Simulation summary

LAK on r2SCAN geometries run on a-GaZnO (Ga:Zn = 1:2), H atom (neighbours Ga at 1.58 Å (which has 3 O); nearest O at 2.70 and 2.71 Å) at an O vacancy holding one H (charge 0; as H on metal; the missing O was bonded to 2 Ga and 1 Zn; nearest metals Ga at 1.7 Å, Ga at 2.0 Å, Zn at 2.1 Å, Zn at 2.5 Å and Zn at 3.4 Å) (remark: not checked against measurements; a learned potential made the glass; this form is never the stable one in HSE06) finished: isotropic ¹H hyperfine coupling = 73.9 MHz, principal ¹H hyperfine value (smallest in size) = 66.6 MHz, principal ¹H hyperfine value (middle in size) = 67.9 MHz, principal ¹H hyperfine value (largest in size) = 87.1 MHz
LAK on r2SCAN geometries run on amorphous phase of In-Ga-Zn-O with 4:1:1 cation stoichiometry, H atom (neighbours In at 1.91 Å (which has 4 O), In at 2.05 Å (5 O); nearest O at 2.70 and 2.85 Å) at an O vacancy holding one H (charge 0; as H on metal; the missing O was bonded to 3 In; nearest metals In at 1.9 Å, In at 2.3 Å, In at 2.8 Å, In at 3.1 Å and Ga at 3.1 Å) (remark: not checked against measurements; a learned potential made the glass; the structure isn't a minimum in HSE06; this form is never the stable one in HSE06) finished: isotropic ¹H hyperfine coupling = 16.7 MHz, principal ¹H hyperfine value (smallest in size) = 15.0 MHz, principal ¹H hyperfine value (middle in size) = 15.3 MHz, principal ¹H hyperfine value (largest in size) = 19.7 MHz
HSE06 on r2SCAN geometries run on amorphous InGaZnO4 (cooled at 3 K/ps), H atom (neighbours Ga at 1.68 Å (which has 4 O), Ga at 1.93 Å (3 O); nearest O at 2.58 and 2.60 Å) at an O vacancy holding one H (charge 0; as H on metal; the missing O was bonded to 3 Ga; nearest metals Ga at 1.7 Å, Ga at 1.9 Å, Ga at 2.2 Å, Ga at 3.0 Å and Zn at 3.4 Å) (remark: not checked against measurements; a learned potential made the glass; this form is never the stable one in HSE06) finished: isotropic ¹H hyperfine coupling = 156 MHz, principal ¹H hyperfine value (smallest in size) = 146 MHz, principal ¹H hyperfine value (middle in size) = 147 MHz, principal ¹H hyperfine value (largest in size) = 175 MHz
HSE06 on r2SCAN geometries run on amorphous In-Ga oxide (In:Ga = 1:5), H that isn't a hydroxyl's at an O vacancy holding one H (charge 0; with one electron trapped on metals) (remark: not checked against measurements; a learned potential made the glass; such forms are almost never the stable ones; some sites may ionize in a larger cell; some sites aren't minima in HSE06; some sites have a separate and much higher structure than the next lower charge's) finished: isotropic ¹H hyperfine coupling (mean over the 9 sites where it's bonded to 1 In and 1 Ga) = 37 MHz